{"compound": "rocksalt calcium monosulfide", "space_group": "Fm3̄m, no. 225", "system": "under biaxial strain of -0.75% in the (001) plane", "lab value": "unstrained CaS (Fm-3m): static permittivity = 9.3", "method": "DFT (PBE)", "static permittivity": 12.0}
{"compound": "rocksalt strontium monosulfide", "space_group": "Fm3̄m, no. 225", "lab value": "static permittivity = 9.4", "method": "DFT (PBEsol)", "static permittivity": 11.4}